Computed values

Se_Zn in LiNbO3-type ZnGeO3 (R3c) (on 1 of 8 sublattice sites) was studied in r²SCAN, where its lattice parameter a equals 5.043 Å, its c equals 13.12 Å, its average bond length at the dopant site (3 nearest neighbors) equals 2.009 Å and its ΔV/V (per-atom volumes) equals 1.600 %.
A neutral Ti vacancy in YTiPt6 (P4/mmm) (32-atom cell) was studied in MS-B86bl, where its density of states within about 0.4 eV of the Fermi energy equals 0.624 states/eV per atom.
A neutral Sc-on-Ir antisite in B2 ScIr (Pm-3m) (32-atom cell, Ir-rich) was studied in HSE (remark: doubtful: it includes the strain energy of another functional's geometry), where its E_form equals 5.20 eV.
The (10-10) surface of Ni5Al (P-62m) (7.4 Å film) was studied in HSE, where its net magnetic moment μ equals 0.57 μB/atom.
Within GGA-PBEsol, the (11-20) surface of UAuSn (P63/mmc) (5.0 Å film) is found to have an average nearest-neighbor distance of 2.889 Å, a slab thickness between the outermost nuclei of 2.917 Å and a min. internuclear distance of 2.882 Å.
the ordered Ba0.5Sr0.5Au2 (100) surface (Immm) (4.7 Å slab) was studied in PET-OMat-S (machine-learned potential), where its γ_surf equals 0.54 J m-2.
Within EAM (force field), the TiMo2 (110) surface (I4/mmm) (4.4 Å slab) is found to have a γ_surf of 1.85 J m-2.
the KAsF6 (010) surface (C2/m) (7.7 Å slab) was studied in HSE, where its IP equals 11.50 eV.
CsSbF4 (C2) was studied in SevenNet-0+D3(BJ) (machine-learned potential) (remark: without LO-TO splitting), where its top zone-centre optical mode equals 485 1/cm.
Neutral vanadium on the Ca site in Ca2VO3 (Immm) (pure-element reservoirs, 36-atom supercell) was studied in HSE, where its E_form equals 1.18 eV.
Within r²SCAN, a slab cut parallel to the (100) plane of FePt2Ni8 (thickness ≈ 12 Å, indices referred to the ordered cell, Co substituted for the outermost Pt) is found to have a density of states within about 0.2 eV of the Fermi energy of 0.913 states/eV per atom, a spin polarisation in the vicinity of the Fermi level of -63.86 % and a largest on-site spin moment of 3.093 μB.
Within HSE, Al_Zn in Zr5ZnSn3 (P63/mcm) (on 1 of 4 sublattice sites) is found to have a ΔE_sub of -0.36 eV.